formula & symmetry & system & method & remark & result \\
\hline
non-crystalline SiO2 carrying 4.1 Si-CH3 terminations per nm² of surface & - & N atom (in a molecule with no bond to the surface; bonded to 2 C) of intact adsorbed imidazole, adsorption density 0.69 nm⁻² & r2SCAN on r2SCAN+rVV10 geometries & one small patch, and a learned potential made the glass & Bader charge of N (ground state) -1.27 e; Bader charge of N (with the core hole, counting its charge) -1.13 e; adsorbate's gain of Bader electrons with the core hole (which overstates the charge transfer) 0.08 \\
Si3N4 (amorphous, 4.3 NH2 + 4.3 NH per nm²) & - & surface N atom (bonded to Si, and to Mo of the adsorbate; 0.6 Å below the adsorbate-free surface's top heavy atom) beside reacted MoF6 (split into F5Mo (on N) and F (on Si)), adsorption density 0.86 nm⁻² & r2SCAN on r2SCAN+rVV10 geometries & one small patch, and a learned potential made the glass; the surface is metastable, as it has a lower form; other products may be lower & Bader charge of N (ground state) -1.45 e \\
H-terminated Si(100)-(2×1) (one H per dimer atom) & - & N atom (in N2, which has no bond to the surface; bonded to N; one of 2 alike) of reacted N2O (split into N2 (with no bond to the surface) and O (on Si)), adsorption density 0.85 nm⁻² & r2SCAN on r2SCAN+rVV10 geometries & other products may be lower; less sure, as electrons probably drifted into a level that the hole pulls down; a charge-transfer final state, so the main line may lie higher & Bader charge of N (with the core hole, counting its charge) -0.59 e; adsorbate's gain of Bader electrons with the core hole (which overstates the charge transfer) 0.62 \\
bare W(110) & - & N atom (bonded to 2 C and Hf) of intact adsorbed Hf(NMe2)4, coverage 0.88 per nm² & r2SCAN on r2SCAN+rVV10 geometries & at best metastable, as a reacted form is lower; the hole is probably overscreened in this small cell; a charge-transfer final state, so the main line may lie higher & Bader charge of N (with the core hole, counting its charge) -1.19 e; adsorbate's gain of Bader electrons with the core hole (which overstates the charge transfer) 0.71 \\
gaseous nitrous oxide (N2O) & - & N atom (bonded to N), single molecule in vacuum & r2SCAN on r2SCAN+rVV10 geometries & - & Bader charge of N (ground state) 0.37 e; Bader charge of N (with the core hole, counting its charge) -0.07 e \\
Ru(0001) with a quarter monolayer of atomic oxygen adsorbed at hcp hollows in a (2×2) arrangement & - & N atom (in C4H12N2Si; bonded to 2 C and Si, and to Ru of the surface) of reacted SiH2(NMe2)2 (split into C4H12N2Si (on O and Ru) and 2 × H (on Ru)), adsorption density 0.99 nm⁻² & r2SCAN on r2SCAN+rVV10 geometries & other products may be lower & Bader charge of N (ground state) -1.41 e; Bader charge of N (with the core hole, counting its charge) -1.29 e; adsorbate's gain of Bader electrons with the core hole (which overstates the charge transfer) 0.59 \\
adsorbate-free Al(111) & - & N atom (bonded to 2 C, and to Al of the surface) of intact adsorbed pyridine, adsorption density 0.91 nm⁻² & r2SCAN on r2SCAN+rVV10 geometries & - & Bader charge of N (ground state) -1.48 e; Bader charge of N (with the core hole, counting its charge) -1.36 e; adsorbate's gain of Bader electrons with the core hole (which overstates the charge transfer) 0.99 \\
hydroxylated monoclinic HfO2(-111), with 2.3 terminal OH and 2.3 bridging OH per nm² & - & N atom (in C2H7N, which has no bond to the surface; bonded to H and 2 C) of reacted Hf(NMe2)4 (split into C6H18HfN3 (on Hf and O) and C2H7N (with H from the slab, with no bond to the surface)), coverage 0.76 per nm² & r2SCAN on r2SCAN+rVV10 geometries & other products may be lower & Bader charge of N (ground state) -1.15 e; Bader charge of N (with the core hole, counting its charge) -1.17 e; adsorbate's gain of Bader electrons with the core hole (which overstates the charge transfer) 0.08 \\
Ir(111)-(2×2)-O (θ = 1/4, fcc sites) & - & N atom (bonded to H and 2 Si; donating an H bond to O) of intact adsorbed SiMe3(NHSiMe3), adsorption density 0.98 nm⁻² & r2SCAN on r2SCAN+rVV10 geometries & - & Bader charge of N (ground state) -1.96 e; Bader charge of N (with the core hole, counting its charge) -1.57 e; adsorbate's gain of Bader electrons with the core hole (which overstates the charge transfer) 0.31 \\
gaseous N,N'-dimethylacetamidine (HMe-amd) & - & N atom (bonded to 2 C), single molecule in vacuum & r2SCAN on r2SCAN+rVV10 geometries & - & Bader charge of N (ground state) -1.28 e; Bader charge of N (with the core hole, counting its charge) -1.17 e \\
bare m-ZrO2(-111) surface & - & N atom (bonded to 2 C and Si, and to Zr of the surface; one of 2 alike) of intact adsorbed SiMe2(NMe2)2, adsorption density 0.75 nm⁻² & r2SCAN on r2SCAN+rVV10 geometries & - & Bader charge of N (ground state) -1.49 e; Bader charge of N (with the core hole, counting its charge) -1.31 e; adsorbate's gain of Bader electrons with the core hole (which overstates the charge transfer) 0.15 \\
diamond-cubic Ge & Fd-3m & N on Ge's site, at the measured lattice, charge +1, atom: N with 4 Ge at 2.12 to 2.13 Å, part of the defect & DFT-r2SCAN & - & Bader charge of N (ground state) -1.29 e \\
clean c-TaN(100) with a distorted structure & - & surface N atom (bonded to 5 Ta, and to Mo of the adsorbate; 0.5 Å below the adsorbate-free surface's top heavy atom) beside reacted MoF6 (split into F5Mo (on N and Ta) and F (on Ta)), adsorption density 0.65 nm⁻² & r2SCAN on r2SCAN+rVV10 geometries & the thin slab distorts; the surface is metastable, as it has a lower form; other products may be lower & Bader charge of N (ground state) -1.72 e; Bader charge of N (with the core hole, counting its charge) -1.44 e \\
clean RuAl(110) & - & N atom (bonded to 2 C and Al, and to Ru of the surface; one of 2 alike) of intact adsorbed Al(NMe2)3, adsorption density 1.00 nm⁻² & r2SCAN on r2SCAN+rVV10 geometries & - & Bader charge of N (ground state) -1.38 e; Bader charge of N (with the core hole, counting its charge) -1.27 e; adsorbate's gain of Bader electrons with the core hole (which overstates the charge transfer) 0.62 \\
adsorbate-free Co(0001) & - & N atom (in C6H18N3Si; bonded to 2 C and Si, and to Co of the surface; one of 2 alike) of reacted SiH(NMe2)3 (split into C6H18N3Si (on Co) and H (on Co)), adsorption density 1.19 nm⁻² & r2SCAN on r2SCAN+rVV10 geometries & other products may be lower & Bader charge of N (ground state) -1.46 e; Bader charge of N (with the core hole, counting its charge) -1.31 e; adsorbate's gain of Bader electrons with the core hole (which overstates the charge transfer) 0.64 \\
wurtzite AlN & P63mc & C on N's site next to a vacancy of N, charge +2, atom: N with 5 Al at 1.93 to 2.20 Å, 4.8 Å from the defect & DFT-r2SCAN & - & Bader charge of N (ground state) -2.43 e; change in the Bader charge of N (from the perfect crystal) -0.03 e \\
Si2N2O & Cmc21 & B on Si's site next to a vacancy of O, charge -1, atom: N with 1 B at 1.50 Å and 2 Si at 1.73 Å, 1.5 Å from the defect & DFT-r2SCAN & the vacancy's electrons may be shared out unevenly & Bader charge of N (ground state) -2.29 e; change in the Bader charge of N (from the perfect crystal) 0.02 e \\
gallium nitride (GaN) & - & point defect Ga(i), charge +1, atom: N with 5 Ga at 2.01 to 2.10 Å, 2.1 Å from the defect & DFT-r2SCAN & - & Bader charge of N (ground state) -1.64 e; change in the Bader charge of N (from the perfect crystal) -0.03 e \\
gaseous bis(tert-butylamino)silane (SiH2(NHtBu)2) & - & N atom (bonded to H, C and Si; one of 2 alike), single molecule in vacuum & r2SCAN on r2SCAN+rVV10 geometries & - & Bader charge of N (ground state) -1.58 e; Bader charge of N (with the core hole, counting its charge) -1.37 e \\
molybdenum silicide (MoSi2) & I4/mmm & substitutional N on the Si site at a stacking fault on the (110) plane, fault vector 1/4[1-11] & DFT-r2SCAN & - & Bader charge of N (on the site nearest the fault plane) -1.83 e; distance from N to its nearest atom (on the site nearest the fault plane) 1.865 Å; Bader charge of N (far from the fault) -1.78 e; distance from N to its nearest atom (far from the fault) 1.752 Å; relaxation volume (far from the fault) -1.1 Å³ \\
clean C54-TiSi2(001) & - & N atom (in C12H29N3Ta; bonded to 2 C and Ta, and to Ti of the surface) of reacted Ta(NtBu)(NEt2)3 (split into C12H29N3Ta (on Si and Ti) and C4H10N (on Si and Ti)), adsorption density 0.64 nm⁻² & r2SCAN on r2SCAN+rVV10 geometries & the thin slab distorts; the surface is metastable, as it has a lower form; other products may be lower & Bader charge of N (ground state) -1.27 e; Bader charge of N (with the core hole, counting its charge) -1.20 e; adsorbate's gain of Bader electrons with the core hole (which overstates the charge transfer) 0.63 \\
monoclinic Ga2O3 & - & (N(O) + H(i)) complex, charge 0, on the O site with 3 Ga at 1.84 to 1.94 Å, atom: N with 1 H at 1.03 Å and 3 Ga at 1.88 to 1.96 Å, part of the defect & DFT-r2SCAN & - & Bader charge of N (ground state) -1.53 e \\
Al-Sc compound Al3Sc & Pm-3m & bound N–vacancy pair, with the vacancy on the Al site,, 3 Al and 2 Sc around the nitrogen atom & DFT-r2SCAN & - & Bader charge of N -2.41 e; Bader volume of N 16.1 Å³ \\
amorphous Al2O3 surface at a coverage of 7.2 OH per nm² & - & N atom (bonded to H, N and C; donating an H bond to O) of intact adsorbed benzotriazole, adsorption density 0.90 nm⁻² & r2SCAN on r2SCAN+rVV10 geometries & one small patch, and a learned potential made the glass; the surface is metastable, as it has a lower form & Bader charge of N (ground state) -0.85 e; Bader charge of N (with the core hole, counting its charge) -0.92 e; adsorbate's gain of Bader electrons with the core hole (which overstates the charge transfer) 0.15 \\
excess nitrogen atom in a-WSi2 & - & in one cell, at the highest saddle of the easiest endless path, with nearby atoms Si 1.79, Si 1.85, Si 1.99, W 2.35 Å away & DFT-r2SCAN & a learned potential made the glass & Bader charge of N -2.13 e; rough partial volume of N 7.3 Å³; largest displacement of a host atom (one of Si) 0.89 Å \\
bare amorphous InGaZnO4 & - & N atom (in C10H30N5Ta; bonded to 2 C and Ta; one of 3 alike) of reacted Ta(NMe2)5 (split into C8H24N4Ta (on Ga and O) and C2H6N (on Ga)), coverage 0.86 per nm² & r2SCAN on r2SCAN+rVV10 geometries & one small patch, and a learned potential made the glass; other products may be lower & Bader charge of N (ground state) -1.26 e; Bader charge of N (with the core hole, counting its charge) -1.19 e; adsorbate's gain of Bader electrons with the core hole (which overstates the charge transfer) 0.18; range of the initial-state N 1s shifts over the like atoms (highest less lowest) 0.25 eV \\
bare NiAl(110) & - & N atom (bonded to O, and to 2 Ni and Al of the surface) of intact adsorbed NO, coverage 1.08 per nm² & r2SCAN on r2SCAN+rVV10 geometries & - & Bader charge of N (ground state) -1.01 e; Bader charge of N (with the core hole, counting its charge) -0.95 e; adsorbate's gain of Bader electrons with the core hole (which overstates the charge transfer) 0.78 \\
nickel silicide (Ni3Si) & Pm-3m & point defect N(i), N at its preferred site, with 6 Ni in its coordination shell & DFT-r2SCAN & - & Bader charge of N -1.02 e; Bader volume of N 6.5 Å³ \\
Ir-Al compound IrAl & Pm-3m & bound N–vacancy pair, with the vacancy on the Al site,, 3 Al and 2 Ir around the nitrogen atom & DFT-r2SCAN & the real crystal is probably full of vacancies, unlike this ideal one & Bader charge of N -1.84 e; Bader volume of N 10.6 Å³ \\
amorphous HfO2 between TiN(001) electrodes with 5.2 more O per nm² & - & N atom (bonded to 6 Ti at 2.10 to 2.12 Å; 4.3 Å into the electrode from the electrode's outer plane) in a stack & DFT-r2SCAN & one small model of the interface; the stack has a lower, rebuilt form & Bader charge of N (ground state) -1.85 e \\
gaseous nitrogen (N2) & - & N atom (bonded to N; one of 2 alike), single molecule in vacuum & r2SCAN on r2SCAN+rVV10 geometries & - & Bader charge of N (ground state) 0.00 e; Bader charge of N (with the core hole, counting its charge) -0.38 e \\
bare TiN(100) & - & surface N atom (bonded to 5 Ti, and to Mo of the adsorbate; level with the adsorbate-free surface's top heavy atom) beside the adsorbed product of the step MoF6 → MoF5* + F*, coverage 0.86 per nm² & r2SCAN on r2SCAN+rVV10 geometries & the program warned about the relaxation's electronic state; may be in another magnetic state; the product may have lower forms; may include a change of magnetic state & Bader charge of N (with the core hole, counting its charge) -1.50 e \\